compound, space group, case, theory, remark, result, expt.
triclinic ordered Tl2SiTe2.5Se0.5, P-1, -, r²SCAN+rVV10, -, "r2SCAN-BTE phonon thermal conductivity at room temperature, maximised over all directions 0.29 W m-1 K-1", -
hexagonal vanadium monosulfide, P6_3/mmc, temperature: 300, r2SCAN meta-GGA, without scattering by spins, "r2SCAN-BTE phonon thermal conductivity at room temperature, maximised over all directions 26.65 W m-1 K-1; isotropic average of the lattice thermal conductivity tensor at room temperature without isotopic disorder (phonon Boltzmann equation, r2SCAN meta-GGA) 23.05 W m-1 K-1; κ_lat along the a axis at room temperature from the phonon Boltzmann equation in r2SCAN 21.10 W m-1 K-1; κL along b at room temperature (r2SCAN, phonon BTE) 21.10 W m-1 K-1; r2SCAN BTE lattice thermal conductivity along c at room temperature 26.65 W m-1 K-1", -
trigonal Mg3Ge2Te6, P-31c, temperature: 300, r2SCAN meta-GGA, -, "r2SCAN-BTE phonon thermal conductivity at room temperature, maximised over all directions 1.54 W m-1 K-1; isotropic average of the lattice thermal conductivity tensor at room temperature without isotopic disorder (phonon Boltzmann equation, r2SCAN meta-GGA) 1.32 W m-1 K-1; relative weight of four-phonon processes in the scattering of heat-conducting phonons at room temperature (r2SCAN Boltzmann transport) 7.8 %; MFP below which phonons contribute 50% of κ_lat at room temperature (r²SCAN, BTE) 26.0 nm; κ_lat along the a axis at room temperature from the phonon Boltzmann equation in r2SCAN 1.54 W m-1 K-1; κL along b at room temperature (r2SCAN, phonon BTE) 1.54 W m-1 K-1", -
monoclinic Rb2NaTlZn6O8, P2_1, temperature: 300, r2SCAN meta-GGA, -, "r2SCAN-BTE phonon thermal conductivity at room temperature, maximised over all directions 1.52 W m-1 K-1; isotropic average of the lattice thermal conductivity tensor at room temperature without isotopic disorder (phonon Boltzmann equation, r2SCAN meta-GGA) 1.22 W m-1 K-1; relative weight of four-phonon processes in the scattering of heat-conducting phonons at room temperature (r2SCAN Boltzmann transport) 9.4 %; MFP below which phonons contribute 50% of κ_lat at room temperature (r²SCAN, BTE) 14.1 nm; κ_lat along the a axis at room temperature from the phonon Boltzmann equation in r2SCAN 0.96 W m-1 K-1; κL along b at room temperature (r2SCAN, phonon BTE) 1.20 W m-1 K-1", -
gallium nitride, -, temperature: 300, r2SCAN meta-GGA, -, "r2SCAN-BTE phonon thermal conductivity at room temperature, maximised over all directions 232.55 W m-1 K-1; isotropic average of the lattice thermal conductivity tensor at room temperature without isotopic disorder (phonon Boltzmann equation, r2SCAN meta-GGA) 314.80 W m-1 K-1; relative weight of four-phonon processes in the scattering of heat-conducting phonons at room temperature (r2SCAN Boltzmann transport) 5.8 %; MFP below which phonons contribute 50% of κ_lat at room temperature (r²SCAN, BTE) 356.6 nm; κ_lat along the a axis at room temperature from the phonon Boltzmann equation in r2SCAN 229.54 W m-1 K-1; κL along b at room temperature (r2SCAN, phonon BTE) 229.54 W m-1 K-1", "thermal conductivity 2 W/(cm K) (single crystal, 1e+18 carriers per cm³, in the basal plane, 298 K, n-type, laser flash)"
hexagonal sodium tantalum oxide (NaTaO2), P6_3/mmc, temperature: 300, r2SCAN meta-GGA, -, "r2SCAN-BTE phonon thermal conductivity at room temperature, maximised over all directions 65.88 W m-1 K-1; isotropic average of the lattice thermal conductivity tensor at room temperature without isotopic disorder (phonon Boltzmann equation, r2SCAN meta-GGA) 46.31 W m-1 K-1; relative weight of four-phonon processes in the scattering of heat-conducting phonons at room temperature (r2SCAN Boltzmann transport) 5.0 %; MFP below which phonons contribute 50% of κ_lat at room temperature (r²SCAN, BTE) 70.2 nm; κ_lat along the a axis at room temperature from the phonon Boltzmann equation in r2SCAN 65.88 W m-1 K-1; κL along b at room temperature (r2SCAN, phonon BTE) 65.88 W m-1 K-1", -
trigonal ordered KAl2Ge0.5Si0.5As, P3m1, temperature: 300, r²SCAN+rVV10, -, "r2SCAN-BTE phonon thermal conductivity at room temperature, maximised over all directions 8.04 W m-1 K-1; isotropic average of the lattice thermal conductivity tensor at room temperature without isotopic disorder (phonon Boltzmann equation, r2SCAN meta-GGA) 6.08 W m-1 K-1; relative weight of four-phonon processes in the scattering of heat-conducting phonons at room temperature (r2SCAN Boltzmann transport) 11.2 %; MFP below which phonons contribute 50% of κ_lat at room temperature (r²SCAN, BTE) 24.7 nm; κ_lat along the a axis at room temperature from the phonon Boltzmann equation in r2SCAN 8.04 W m-1 K-1; κL along b at room temperature (r2SCAN, phonon BTE) 8.04 W m-1 K-1", -
CuGa3P2S2, Pm, "temperature: 300, grain: 20", r2SCAN meta-GGA, -, "r2SCAN-BTE phonon thermal conductivity at room temperature, maximised over all directions 13.88 W m-1 K-1; isotropic average of the lattice thermal conductivity tensor at room temperature without isotopic disorder (phonon Boltzmann equation, r2SCAN meta-GGA) 12.80 W m-1 K-1; relative weight of four-phonon processes in the scattering of heat-conducting phonons at room temperature (r2SCAN Boltzmann transport) 10.9 %; MFP below which phonons contribute 50% of κ_lat at room temperature (r²SCAN, BTE) 245.8 nm; κ_lat along the a axis at room temperature from the phonon Boltzmann equation in r2SCAN 11.85 W m-1 K-1; κL along b at room temperature (r2SCAN, phonon BTE) 13.88 W m-1 K-1", -
orthorhombic silver niobate, Pbcm, -, r2SCAN meta-GGA, -, "r2SCAN-BTE phonon thermal conductivity at room temperature, maximised over all directions 4.05 W m-1 K-1", -
Ba3BiN, P63/mmc, temperature: 300, r2SCAN meta-GGA, -, "r2SCAN-BTE phonon thermal conductivity at room temperature, maximised over all directions 2.31 W m-1 K-1; isotropic average of the lattice thermal conductivity tensor at room temperature without isotopic disorder (phonon Boltzmann equation, r2SCAN meta-GGA) 1.24 W m-1 K-1; relative weight of four-phonon processes in the scattering of heat-conducting phonons at room temperature (r2SCAN Boltzmann transport) 16.0 %; MFP below which phonons contribute 50% of κ_lat at room temperature (r²SCAN, BTE) 6.7 nm; κ_lat along the a axis at room temperature from the phonon Boltzmann equation in r2SCAN 0.71 W m-1 K-1; κL along b at room temperature (r2SCAN, phonon BTE) 0.71 W m-1 K-1", -
cubic Ca6CBi2, Fm-3m, temperature: 300, r2SCAN meta-GGA, -, "r2SCAN-BTE phonon thermal conductivity at room temperature, maximised over all directions 2.19 W m-1 K-1; isotropic average of the lattice thermal conductivity tensor at room temperature without isotopic disorder (phonon Boltzmann equation, r2SCAN meta-GGA) 2.21 W m-1 K-1; relative weight of four-phonon processes in the scattering of heat-conducting phonons at room temperature (r2SCAN Boltzmann transport) 14.6 %; MFP below which phonons contribute 50% of κ_lat at room temperature (r²SCAN, BTE) 15.1 nm; κ_lat along the a axis at room temperature from the phonon Boltzmann equation in r2SCAN 2.19 W m-1 K-1; κL along b at room temperature (r2SCAN, phonon BTE) 2.19 W m-1 K-1", -
monoclinic Au2SbAsTe2, Cc, temperature: 300, r²SCAN+rVV10, -, "r2SCAN-BTE phonon thermal conductivity at room temperature, maximised over all directions 3.56 W m-1 K-1; isotropic average of the lattice thermal conductivity tensor at room temperature without isotopic disorder (phonon Boltzmann equation, r2SCAN meta-GGA) 2.71 W m-1 K-1; relative weight of four-phonon processes in the scattering of heat-conducting phonons at room temperature (r2SCAN Boltzmann transport) 8.2 %; MFP below which phonons contribute 50% of κ_lat at room temperature (r²SCAN, BTE) 50.3 nm; κ_lat along the a axis at room temperature from the phonon Boltzmann equation in r2SCAN 3.26 W m-1 K-1; κL along b at room temperature (r2SCAN, phonon BTE) 1.49 W m-1 K-1", -
tetragonal BaGe2As2, P4_2mc, temperature: 300, r2SCAN meta-GGA, -, "r2SCAN-BTE phonon thermal conductivity at room temperature, maximised over all directions 1.49 W m-1 K-1; isotropic average of the lattice thermal conductivity tensor at room temperature without isotopic disorder (phonon Boltzmann equation, r2SCAN meta-GGA) 1.50 W m-1 K-1; relative weight of four-phonon processes in the scattering of heat-conducting phonons at room temperature (r2SCAN Boltzmann transport) 7.5 %; MFP below which phonons contribute 50% of κ_lat at room temperature (r²SCAN, BTE) 48.0 nm; κ_lat along the a axis at room temperature from the phonon Boltzmann equation in r2SCAN 1.49 W m-1 K-1; κL along b at room temperature (r2SCAN, phonon BTE) 1.49 W m-1 K-1", -
rhombohedral ScAsSe3, R3m, temperature: 300, r²SCAN+rVV10, -, "r2SCAN-BTE phonon thermal conductivity at room temperature, maximised over all directions 2.84 W m-1 K-1; isotropic average of the lattice thermal conductivity tensor at room temperature without isotopic disorder (phonon Boltzmann equation, r2SCAN meta-GGA) 2.21 W m-1 K-1; relative weight of four-phonon processes in the scattering of heat-conducting phonons at room temperature (r2SCAN Boltzmann transport) 10.0 %; MFP below which phonons contribute 50% of κ_lat at room temperature (r²SCAN, BTE) 22.0 nm; κ_lat along the a axis at room temperature from the phonon Boltzmann equation in r2SCAN 2.84 W m-1 K-1; κL along b at room temperature (r2SCAN, phonon BTE) 2.84 W m-1 K-1", -
tetragonal ordered BeSn0.5Si0.5P2, P-4m2, "temperature: 300, grain: 20", r2SCAN meta-GGA, -, "r2SCAN-BTE phonon thermal conductivity at room temperature, maximised over all directions 67.97 W m-1 K-1; isotropic average of the lattice thermal conductivity tensor at room temperature without isotopic disorder (phonon Boltzmann equation, r2SCAN meta-GGA) 57.61 W m-1 K-1; relative weight of four-phonon processes in the scattering of heat-conducting phonons at room temperature (r2SCAN Boltzmann transport) 5.3 %; MFP below which phonons contribute 50% of κ_lat at room temperature (r²SCAN, BTE) 130.4 nm; κ_lat along the a axis at room temperature from the phonon Boltzmann equation in r2SCAN 67.97 W m-1 K-1; κL along b at room temperature (r2SCAN, phonon BTE) 67.97 W m-1 K-1", -
tetragonal MgPtTeO6, P4_2nm, temperature: 300, r2SCAN meta-GGA, -, "r2SCAN-BTE phonon thermal conductivity at room temperature, maximised over all directions 34.91 W m-1 K-1; isotropic average of the lattice thermal conductivity tensor at room temperature without isotopic disorder (phonon Boltzmann equation, r2SCAN meta-GGA) 29.39 W m-1 K-1; relative weight of four-phonon processes in the scattering of heat-conducting phonons at room temperature (r2SCAN Boltzmann transport) 5.5 %; MFP below which phonons contribute 50% of κ_lat at room temperature (r²SCAN, BTE) 127.8 nm; κ_lat along the a axis at room temperature from the phonon Boltzmann equation in r2SCAN 25.75 W m-1 K-1; κL along b at room temperature (r2SCAN, phonon BTE) 25.75 W m-1 K-1", -